Simulation summary

TaTi2W3 [P4/mmm] by PET-OMat-S (machine-learned potential) => volume 16.4 Å³/atom